Simulation summary

Formula; Space group; Case; Method; Remark; Result
Ca2Ru2O7; I41/amd; Gd substituting for Ca, 1 in 8; HSE12; doubtful: the run may have ended in a false, metastable or unconverged electronic or spin state; total spin moment ms of the cell 4 μB
tetragonal RhWTi2; P4/mmm; (110)-oriented surface, d_slab = 8.7 Å; LDA; -; work function φ 4.70 eV
tetragonal Al3CoRu2; P4/mmm; (101)-oriented surface, d_slab = 8.4 Å; HSE06; -; net magnetic moment μ 0.32 μB per atom
MgCu6O8; Fm-3m; neutral Mg interstitial, 30-atom cell; LDA; -; DOS within ~0.4 eV of EF 0.405 states/eV per atom